Relaxed structures from a DFT study of SiH2Cl adsorbed on Si-terminated C54-TiSi2(111) precovered with 4.4 CH3CH(CH3)O per nm²

They can include metastable forms and reference structures, such as a clean host or a free molecule. Learned potentials proposed many of the starting structures, and made any amorphous part.

A slab (C18ClH44O6Si49Ti24), relaxed in rev-vdW-DF2 with the first 30 atoms held:
142
Lattice="11.8869 0 0 -3.2621 11.4608 0 0 0 25" pbc="T T F"
Si 0.07 2.651 6
Si 6.014 2.651 6
Si 2.945 6.471 6
Si 8.889 6.471 6
Si -0.123 10.292 6
Si 5.82 10.292 6
Si 3.042 1.896 6.934
Si 8.986 1.896 6.934
Si -0.026 5.716 6.934
Si 5.917 5.716 6.934
Si 2.849 9.536 6.934
Si 8.792 9.536 6.934
Ti 5.072 0.384 7.256
Ti 11.016 0.384 7.256
Ti 2.004 4.204 7.256
Ti 7.947 4.204 7.256
Ti -1.065 8.024 7.256
Ti 4.879 8.024 7.256
Ti -0.968 3.448 8.19
Ti 4.975 3.448 8.19
Ti 1.907 7.269 8.19
Ti 7.85 7.269 8.19
Ti -1.162 11.089 8.19
Ti 4.782 11.089 8.19
Si 1.062 1.936 8.512
Si 7.005 1.936 8.512
Si 3.937 5.757 8.512
Si 9.88 5.757 8.512
Si 0.868 9.577 8.512
Si 6.812 9.577 8.512
Si 3.976 1.187 9.438
Si 0.973 5.038 9.444
Si 6.845 5.03 9.405
Si 3.786 8.861 9.432
Si 9.93 1.197 9.461
Si -2.133 8.845 9.48
Si 2.94 3.448 9.684
Si 8.878 3.46 9.695
Si -0.135 7.255 9.711
Si 5.774 7.298 9.731
Si 2.73 11.119 9.744
Si 8.69 11.082 9.721
Si -0.057 2.719 10.503
Si 5.89 2.655 10.603
Si 8.788 6.529 10.648
Si 5.661 10.348 10.56
Si 2.899 6.541 10.667
Si -0.241 10.353 10.665
Ti 4.887 4.956 11.032
Ti 1.974 1.22 11.066
Ti -1.053 5.022 11.145
Ti 1.779 8.834 11.081
Ti 7.948 1.188 11.181
Ti 7.715 8.881 11.181
Ti 1.99 4.255 11.849
Ti 10.964 0.437 11.864
Ti 7.783 4.154 11.864
Ti -1.171 7.986 11.896
Ti 4.902 0.357 11.992
Ti 4.698 8.004 11.985
Si 6.805 6.545 12.058
Si 9.832 2.71 12.187
Si 0.978 6.54 12.168
Si -2.181 10.366 12.229
Si 3.75 10.355 12.24
Si 4.021 2.74 12.25
H -0.988 6.155 12.694
Si 0.261 2.709 12.842
Si 6.035 10.305 13.069
Si 6.296 2.542 13.213
Si 9.237 5.584 13.299
Si 8.495 7.836 13.402
Si 0.247 9.522 13.414
H 7.976 4.367 13.64
Si 3.012 5.55 13.678
O 3.963 6.978 13.743
O 0.743 11.153 13.747
H 5.478 8.192 14.354
H 1.712 0.988 14.517
H 11.138 1.083 14.739
H 6.007 5.704 14.727
H 4.11 1.454 14.75
O 6.135 10.395 14.756
O 6.388 2.233 14.868
H -0.492 7.146 14.942
C 4.795 7.49 14.869
C 3.755 0.446 15.006
H 2.541 3.182 15.021
O 0.479 8.978 14.969
H 8.173 10.121 14.971
H 8.444 2.452 15.119
Cl 10.079 5.002 15.175
C 2.278 0.477 15.308
O 2.952 5.197 15.294
H 3.236 8.926 15.306
H -1.387 10.924 15.432
C 5.644 6.403 15.496
C 7.338 10.592 15.529
H -2.154 8.921 15.573
C 10.899 0.61 15.705
C 7.535 2.385 15.748
C -0.22 7.93 15.668
C 3.943 8.274 15.839
H 2.324 11.093 15.813
C 2.615 3.901 15.858
H 0.496 4.342 15.898
H 7.319 4.54 15.95
H 6.529 6.864 15.961
H 7.749 0.241 16.093
H 10.043 1.14 16.134
H 4.674 3.337 16.239
C 1.325 11.379 16.159
H 2.124 1.014 16.256
H 5.093 5.842 16.257
H 1.541 6.812 16.271
C -1.484 8.472 16.319
H -0.127 0.747 16.373
H 3.382 7.596 16.493
H 4.594 8.906 16.456
C 7.408 3.651 16.581
C 1.278 3.968 16.569
H 0.857 10.519 16.648
C 7.621 1.172 16.662
C 0.698 7.343 16.723
H 7.02 8.806 16.727
C 3.742 3.502 16.793
H -2.032 7.649 16.802
H 4.7 0.73 16.89
H 0.986 2.961 16.905
C 7.175 9.884 16.866
H -1.236 9.226 17.084
H 6.536 3.588 17.247
H 8.308 3.773 17.202
H 6.719 1.104 17.283
H 8.476 1.286 17.345
H 3.483 2.575 17.326
H 0.133 6.628 17.338
H 1.079 8.14 17.38
H 6.318 10.298 17.42
H 3.899 4.289 17.548
H 1.338 4.62 17.452
H 8.079 10.021 17.478

A slab (C18H42O6Si48Ti24), relaxed in rev-vdW-DF2 with the first 30 atoms held:
138
Lattice="11.8869 0 0 -3.2621 11.4608 0 0 0 25" pbc="T T F"
Si 0.07 2.651 6
Si 6.014 2.651 6
Si 2.945 6.471 6
Si 8.889 6.471 6
Si -0.123 10.292 6
Si 5.82 10.292 6
Si 3.042 1.896 6.934
Si 8.986 1.896 6.934
Si -0.026 5.716 6.934
Si 5.917 5.716 6.934
Si 2.849 9.536 6.934
Si 8.792 9.536 6.934
Ti 5.072 0.384 7.256
Ti 11.016 0.384 7.256
Ti 2.004 4.204 7.256
Ti 7.947 4.204 7.256
Ti -1.065 8.024 7.256
Ti 4.879 8.024 7.256
Ti -0.968 3.448 8.19
Ti 4.975 3.448 8.19
Ti 1.907 7.269 8.19
Ti 7.85 7.269 8.19
Ti -1.162 11.089 8.19
Ti 4.782 11.089 8.19
Si 1.062 1.936 8.512
Si 7.005 1.936 8.512
Si 3.937 5.757 8.512
Si 9.88 5.757 8.512
Si 0.868 9.577 8.512
Si 6.812 9.577 8.512
Si 3.981 1.199 9.443
Si 0.949 5.035 9.446
Si 6.877 5.022 9.446
Si 3.797 8.85 9.443
Si 9.926 1.19 9.465
Si -2.119 8.852 9.459
Si 8.87 3.445 9.727
Si 2.928 3.46 9.687
Si -0.138 7.262 9.694
Si 5.776 7.275 9.736
Si 2.722 11.107 9.746
Si 8.684 11.075 9.715
Si -0.074 2.705 10.511
Si 8.754 6.539 10.53
Si 5.893 2.665 10.574
Si 5.671 10.331 10.569
Si 2.879 6.522 10.707
Si -0.222 10.37 10.675
Ti 1.782 8.81 11.043
Ti 1.959 1.206 11.052
Ti -1.083 5.005 11.091
Ti 4.896 4.951 11.056
Ti 7.937 1.182 11.197
Ti 7.728 8.854 11.169
Ti 10.936 0.417 11.865
Ti 1.946 4.242 11.857
Ti 7.823 4.219 11.891
Ti -1.13 8.073 11.854
Ti 4.897 0.346 12.003
Ti 4.723 8.009 11.987
Si 3.974 2.72 12.222
Si 9.808 2.73 12.248
Si 0.858 6.521 12.168
Si 6.774 6.537 12.171
Si 3.741 10.338 12.235
Si -2.193 10.375 12.213
Si 0.271 2.619 12.842
Si 9.118 6.395 12.863
Si 6.256 2.478 13.117
Si 6.019 10.267 13.086
Si 0.118 9.439 13.521
Si 2.934 5.611 13.661
O 3.931 7 13.772
O 0.744 11.025 13.785
H 5.421 8.17 14.507
H 1.683 0.7 14.632
H 4.06 1.384 14.707
H 8.168 4.439 14.72
O 6.404 2.409 14.807
H 5.908 5.658 14.816
O 6.089 10.376 14.778
H 8.418 1.924 14.937
C 3.791 0.366 15.027
H 10.85 1.171 14.973
H 2.425 3.237 14.964
H -0.355 6.892 14.986
C 4.71 7.459 14.958
H 9.492 8.403 15.049
H 8.149 10.189 14.988
O 0.247 8.883 15.088
O 2.766 5.263 15.278
C 2.335 0.335 15.441
H 3.206 8.958 15.361
C 7.661 2.478 15.524
H 0.265 4.403 15.514
C 5.51 6.334 15.588
C 7.282 10.56 15.57
C 8.118 3.92 15.691
C -0.417 7.748 15.687
H -1.244 10.786 15.731
H 2.506 11.299 15.686
C 2.371 3.969 15.794
C 10.755 0.57 15.891
C 3.808 8.216 15.905
C -1.879 8.072 15.962
H 9.128 3.948 16.134
H 6.372 6.764 16.12
C 1.494 11.38 16.105
H 2.204 0.992 16.313
C 0.938 4.024 16.299
H 7.428 4.473 16.347
H 4.914 5.752 16.298
H 9.489 7.175 16.337
H 3.142 7.526 16.435
H 11.675 0.696 16.482
H 9.912 0.954 16.478
H 4.373 3.441 16.457
H 1.201 10.416 16.534
H 0.599 3.015 16.578
H 7.049 8.673 16.631
H 4.425 8.752 16.641
H -1.954 8.859 16.728
H 7.363 0.73 16.801
H 1.317 7.042 16.794
C 7.129 9.746 16.847
H 4.779 0.683 16.895
C 7.48 1.817 16.885
C 3.368 3.587 16.88
C 0.307 7.42 16.983
H 0.86 4.673 17.182
H 6.593 2.236 17.385
H 3.061 2.655 17.378
H 6.225 10.069 17.386
H 8.352 2.024 17.523
H -0.252 6.652 17.537
H 7.995 9.9 17.507
H 3.411 4.378 17.646
H 0.37 8.32 17.614
